Computed values

According to SCAN, CrGa$_{2}$ (P6/mmm, #191) has a magnetic moment of 1.11 μB per atom.
At the HISS level, CrIr$_{2}$ (C2/m, #12) shows a magnetic moment of 0.00 μB per atom.
At the SCAN+rVV10 level, MnCu$_{4}$In (F$\bar{4}$3m, #216) (uniaxial [110] strain of +3%) shows a magnetic moment of 0.70 μB per atom.
According to DD-r2SCANH, InPbCrF6 (P3) has a magnetic moment of 0.33 μB per atom.
According to r2SCAN+rVV10, FeGeO3 (Pmma) (on the lattice of CuGeO3) has a magnetic moment of 0.80 μB per atom.
At the DFT (LDA) level, rutile VO2 (P42/mnm) shows a magnetic moment of 0.31 μB per atom.
At the DFT-r2SCAN level, MnAsSe$_{4}$ (P$\bar{1}$, #2) shows a magnetic moment of 0.40 μB per atom.
According to DFT-PBEsol, MgRuAl (Pmmm) has a magnetic moment of 0.06 μB per atom.
According to DFT-HSE06, Cu$_{2}$NiSiO$_{4}$ (P2/m, #10) (uniaxial [001] strain of +1.6%) has a magnetic moment of 0.25 μB per atom.
At the SCAN+rVV10 level, BaSrFe$_{2}$O$_{6}$ (Fm$\bar{3}$m, #225) shows a magnetic moment of 0.79 μB per atom.
At the DFT-PBEsol level, eta-Mn$_{3}$N$_{2}$ (I4/mmm, #139) (-2.4% uniaxial deformation along [001], cell otherwise fixed) shows a magnetic moment of 0.00 μB per atom.
According to DFT-PBEsol, rhombohedral Cu2WBr6 (R-3) (remark: doubtful: a missing or small moment may come from starting with too little spin, or none) has a magnetic moment of 0.00 μB per atom.
At the DFT-PBEsol level, PrNiB$_{2}$ (Amm2, #38) shows a magnetic moment of 0.00 μB per atom.
According to DFT-PBEsol, PrSF (P4/nmm, #129) has a magnetic moment of 0.67 μB per atom.
According to PBEsol+SOC, Mn$_{6}$SiGe$_{2}$ (P$\bar{6}$2m, #189) has a magnetic moment of 1.80 μB per atom.
According to vdW-DF, HfMnAu$_{4}$ (P4/mmm, #123) (under 16 GPa) has a magnetic moment of 0.65 μB per atom.
At the r2SCAN+rVV10 level, BaCu3O4 (Cmmm) shows a magnetic moment of 0.12 μB per atom.
At the DFT-PBEsol level, FrOsF$_{6}$ (R$\bar{3}$m, #166) ((10$\bar{1}$0) in-plane biaxial strain of -2%) shows a magnetic moment of 0.38 μB per atom.
Experiment gives unstrained MnCo2Si (L2_1 Heusler, Fm-3m) a saturation moment per atom of 1.25 μB. According to DFT-HSE06, Heusler MnCo2Si (Fm-3m) (-1% biaxial strain in the (001) plane) has a magnetic moment of 1.26 μB per atom.
According to DFT-HSE06, MnCo$_{2}$Bi (Immm, #71) has a magnetic moment of 1.71 μB per atom.
According to LAK, Ni$_{3}$O$_{8}$ (R$\bar{3}$, #148) (remark: not the ground state) has a magnetic moment of 0.36 μB per atom.
At the MN15-L level, Ba2CrO4 (I4/mmm) shows a magnetic moment of 0.29 μB per atom.
At the optB86b-vdW level, Ruddlesden-Popper Sr$_{3}$Fe$_{2}$O$_{6}$ (+4.5% shear, axes [001] and [110]) (remark: not the ground state) shows a magnetic moment of 0.76 μB per atom.
According to BEEF-vdW, Sr$_{2}$ZnCuO$_{4}$ (Amm2, #38) has a magnetic moment of 0.12 μB per atom.